Computed values

Task: estimate the r²SCAN+rVV10 result for Fd-3m MgCu2(111) on P3121 AlAsO4(0001) (remark: this method failed a lab check: work of separation).
Answer: work of separation per unit area 1.67 J m-2

Q: What does r²SCAN+rVV10 give for Ag2SiS3(10-1) grown on CuScS2(11-20)?
A: The work of separation per unit area is 0.597 J m-2, the shortest interatomic distance across the interface is 2.21 Å and the interfacial dipole is 0.673 eV.

Q: What does r²SCAN+rVV10 give for F-43m BAs(110) on I-42d AgInSe2(110)?
A: The work of separation per unit area is 0.927 J m-2, the shortest interatomic distance across the interface is 2.06 Å and the interfacial dipole is 0.285 eV.

Q: What does r²SCAN+rVV10 with HSE06 band edges give for Pbam PbZrO3(001) on R3m BaTiO3(11-20)?
A: The E_v(PbZrO3) - E_v(BaTiO3) is 1.91 eV and the E_c(PbZrO3) - E_c(BaTiO3) is 1.78 eV.